First-principles data

oxygen vacancy (V_O) in the vicinity of the β-Ga2O3(-201)/amorphous Al2O3 interface, 3.7 Å into the amorphous Al2O3 from interface 1, at a site bonded to 3 Al | HSE06 (remark: one site in one model; shallow levels aren't counted; a lower structure may be missing) | stable charge across the gap of β-Ga2O3 2 e
an O vacancy with added Cl near the interface of amorphous SiO2 on β-Ga2O3(-201), 1.0 Å into the β-Ga2O3 from interface 1 | HISS (remark: one site in one model; shallow levels aren't counted) | stable charge across the gap of β-Ga2O3 1 e